Calculated properties

Within r2SCAN with HSE06 band edges, Fe substituting for Mg (FeMg) in InMg₂N₄P [No. 31] is found to have an unpaired electron number in the q = +1 state of 5 and an unpaired electron number in the q = 0 state of 4.